Calculated properties

r2SCAN+rVV10 run on TbMg(110)/CdCl2(0001) finished: minimum atom–atom distance between film and substrate = 2.50 Å, interface dipole barrier = -0.564 eV
r2SCAN+rVV10 run on I-42d CuAlSe2(101) on P63/mmc CuScO2(11-22) finished: W_sep = 1.74 J m-2, minimum atom–atom distance between film and substrate = 1.75 Å, interface dipole barrier = 1.37 eV
r2SCAN+rVV10 run on NbC(100)/CuAl2(110) finished: W_sep = 1.68 J m-2, minimum atom–atom distance between film and substrate = 2.07 Å, Φ(NbC) − Φ(CuAl2) = -0.735 eV
r2SCAN+rVV10 with HSE06 band edges run on TaSe2/single-layer GaS junction (remark: this method failed a lab check: a barrier's change between two contacts, against spectra) finished: Schottky barrier to the conduction band = 1.90 eV, Schottky barrier to the valence band = 1.38 eV
r2SCAN+rVV10 run on KI(100)/monoclinic HfO2(10-1), fit 2 finished: W_sep = 0.499 J m-2, minimum atom–atom distance between film and substrate = 2.55 Å, interface dipole barrier = -0.767 eV
r2SCAN+rVV10 with HSE06 band edges run on R32 Ni3Se2(01-12) on F-43m BN(110) (remark: this method failed a lab check: a barrier's change between two metals on one substrate) finished: Schottky barrier to the conduction band = 2.74 eV, Schottky barrier to the valence band = 3.05 eV
r2SCAN+rVV10 with HSE06 band edges run on Fd-3m Ge(111) on Fd-3m C(111), fit 2 finished: valence band step from C to Ge = 1.70 eV, conduction band step from C to Ge = -2.93 eV
r2SCAN+rVV10 with HSE06 band edges run on cubic GaN(110) contacted by Pt(110) (remark: this method failed a lab check: a barrier's change between two metals on one substrate) finished: Schottky barrier to the conduction band = 1.24 eV, Schottky barrier to the valence band = 1.77 eV [measured: Pt on GaN: Schottky barrier for electrons = 0.81 eV (n+ GaN, conventionally cleaned, Au-capped Pt, effective barrier, ideality factor 1.6-1.8, forward I-V), Schottky barrier for holes = 1.4 eV (chemically cleaned, air-exposed surface, SXPS)]
r2SCAN run on orthorhombic ThCoC2 (Amm2, #38) finished: E_f = -0.33 eV atom⁻¹
r2SCAN+rVV10 run on MgF2(100)/NdOBr(001) finished: W_sep = 0.149 J m-2, minimum atom–atom distance between film and substrate = 2.97 Å, interface dipole barrier = -0.0713 eV
r2SCAN+rVV10 run on Au(110)/TlBr(110) finished: minimum atom–atom distance between film and substrate = 2.69 Å, interface dipole barrier = 0.365 eV
r2SCAN+rVV10 with HSE06 band edges run on ZnGa2O4(111) with a Ba3Nb2O8(0001) overlayer finished: valence band step from ZnGa2O4 to Ba3Nb2O8 = -1.27 eV, conduction band step from ZnGa2O4 to Ba3Nb2O8 = 0.504 eV
r2SCAN+rVV10 run on Im-3m Mo(110) on Fm-3m BaF2(111), fit 2 finished: minimum atom–atom distance between film and substrate = 2.30 Å, interface dipole barrier = 2.44 eV
r2SCAN+rVV10 run on TiN(100)/CdF2(110) (remark: this method failed a lab check: work of separation) finished: W_sep = 1.47 J m-2
r2SCAN+rVV10 with HSE06 band edges run on cubic CdS(110) with a KMgF3(100) overlayer finished: valence band step from CdS to KMgF3 = -3.51 eV, conduction band step from CdS to KMgF3 = 4.18 eV
r2SCAN+rVV10 run on LiOH(001)/BaSrTi2O6(110) [perovskite (100)] finished: W_sep = 0.665 J m-2, minimum atom–atom distance between film and substrate = 1.55 Å, interface dipole barrier = -2.35 eV
r2SCAN+rVV10 run on CaO2H2(0001)/MgB7(001) finished: W_sep = 0.696 J m-2, minimum atom–atom distance between film and substrate = 2.06 Å, interface dipole barrier = -3.19 eV
PBEsol run on W6RuC7 (P-6m2) finished: cell volume per atom = 10.2 Å³ per atom
r2SCAN+rVV10 run on hexagonal Ta3CN2 (P-62m, #189) finished: crystal density = 14.79 g cm⁻³, energy above the convex hull of competing phases = 126 meV atom⁻¹, E_coh per atom = 8.12 eV atom⁻¹, density of states at the Fermi level = 0.48 per eV per atom
r2SCAN+rVV10 run on LaGaO3(100)/LaCrO3(100) finished: W_sep = 3.42 J m-2, minimum atom–atom distance between film and substrate = 1.97 Å, interface dipole barrier = 0.272 eV
r2SCAN+rVV10 run on Pm-3m LaB6(111) on Fm-3m AcH2(110) finished: W_sep = 1.13 J m-2, minimum atom–atom distance between film and substrate = 2.65 Å, Φ(LaB6) − Φ(AcH2) = 2.02 eV
r2SCAN+rVV10 run on Mo(100)/tetragonal HfO2(001) (remark: this method failed a lab check: work of separation) finished: W_sep = 2.35 J m-2
r2SCAN run on YSi/Si(110) contact, with As segregation finished: specific interface energy γ_i = 0.674 J m-2
r2SCAN+rVV10 run on P-6m2 WN(0001) on Fm-3m Li2Te(111) finished: minimum atom–atom distance between film and substrate = 1.95 Å, interface dipole barrier = 2.97 eV